Calculated properties

| crystal | symmetry | system | method | remark | result |
|---|---|---|---|---|---|
| diamond cubic Si | Fd-3m | Ga on Si's site next to interstitial Mn, charge +1, spin 5/2, about C3v symmetry, nucleus: Si with 4 Si at 2.35 to 2.36 Å, 4.48 Å from the atom with the most spin, mean of 6 alike | r2SCAN on HSE06 geometries | - | integrated spin magnetization in the atom's Voronoi volume 0.008 electrons |
| monoclinic HfO2 | P21/c | F on O's site next to Zr on Hf's site, charge 0, spin 1/2, on the O site with 3 Hf at a mean 2.08 Å, about C1 symmetry, nucleus: Zr with 6 O at 2.13 to 2.27 Å and 1 F at 2.22 Å, part of the defect and with the most spin | DD-PBE0 on HSE06 geometries | - | integrated spin magnetization in the atom's Voronoi volume 0.522 electrons |
| 3C-silicon carbide | F4̄3m, no. 216 | N on the C site next to B on the C site, 3C polytype, charge +1, spin 1/2, about Cs symmetry, nucleus: Si with 3 C at 1.87 to 1.90 Å and 1 B at 1.98 Å, 1.98 Å from the atom with the most spin, mean of 2 alike | HSE06 hybrid DFT | - | integrated spin magnetization in the atom's Voronoi volume 0.080 electrons; s contribution to the site's PAW-sphere spin magnetisation 0.003 electrons; p-orbital spin population in the atom's PAW sphere 0.046 electrons; atomic d spin population ρd (PAW sphere) 0.013 electrons |
| HfZrO4 | Pc | Si on Hf's site next to W on Hf's site, polar orthorhombic phase, Hf and Zr in alternate (001) planes, charge 0, spin 1, about C1 symmetry, nucleus: Zr with 7 O at 2.11 to 2.30 Å, 3.36 Å from the atom with the most spin | HSE06 hybrid DFT | - | integrated spin magnetization in the atom's Voronoi volume 0.009 electrons; s contribution to the site's PAW-sphere spin magnetisation 0.003 electrons; atomic d spin population ρd (PAW sphere) 0.007 electrons |
| hexagonal La2O3 | P-3m1 | Zn on La's site, charge 0, spin 1/2, about Cs symmetry, nucleus: La with 7 O at 2.31 to 2.70 Å, 2.7 Å from the atom with the most spin | r2SCAN on HSE06 geometries | a lower, rearranged state exists | integrated spin magnetization in the atom's Voronoi volume 0.010 electrons |
| beta-Si3N4 | P63/m | Al on Si's site next to Hf on Si's site, charge 0, spin 1/2, about Cs symmetry, nucleus: Si with 4 N at 1.69 to 1.77 Å, 3.39 Å from the atom with the most spin, mean of 2 alike | DD-PBE0 on HSE06 geometries | - | integrated spin magnetization in the atom's Voronoi volume 0.000 electrons |
| alpha-germanium | - | substitutional Co, at the measured lattice, charge -2, spin 3/2, about Td symmetry, nucleus: Ge with 4 Ge at 2.45 to 2.46 Å, 8.01 Å from the atom with the most spin, mean of 12 alike | DD-PBE0 on HSE06 geometries | - | integrated spin magnetization in the atom's Voronoi volume 0.009 electrons |
| sapphire (aluminum oxide) | - | Tc on the Al site, charge +3, spin 1/2, about C1 symmetry, nucleus: Al with 6 O at 1.84 to 1.95 Å, 3.35 Å from the atom with the most spin | r2SCAN on HSE06 geometries | - | integrated spin magnetization in the atom's Voronoi volume 0.005 electrons |
| α-quartz SiO2 | P3221 | S on O's site next to interstitial Na, charge 0, spin 1/2, about C1 symmetry, nucleus: Si with 3 O at 1.69 to 1.73 Å and 1 S at 2.24 Å, with the most spin | DD-PBE0 on HSE06 geometries | - | integrated spin magnetization in the atom's Voronoi volume 0.616 electrons |
| zinc-blende gallium phosphide | F4̄3m, no. 216 | S on the P site next to O on the P site, charge +1, spin 1/2, about Cs symmetry, nucleus: Ga with 4 P at 2.35 to 2.36 Å, 3.93 Å from the atom with the most spin, mean of 2 alike | r2SCAN on HSE06 geometries | this charge is never the stable one | integrated spin magnetization in the atom's Voronoi volume 0.021 electrons |
| monoclinic zirconium dioxide | - | Cr on the Zr site, charge -2, spin 2, about C1 symmetry, nucleus: Cr with 4 O at 1.98 to 2.12 Å, part of the defect and with the most spin | DD-PBE0 on HSE06 geometries | - | integrated spin magnetization in the atom's Voronoi volume 3.697 electrons |
| wurtzite aluminum nitride | P6₃mc, no. 186 | vacancy on the Al sublattice next to Sc on the Al site, charge 0, spin 3/2, about Cs symmetry, nucleus: Al with 4 N at 1.87 to 1.89 Å, 1.87 Å from the atom with the most spin, mean of 2 alike, the higher in isotropic coupling's size of 2 such | r2SCAN on HSE06 geometries | - | integrated spin magnetization in the atom's Voronoi volume -0.003 electrons |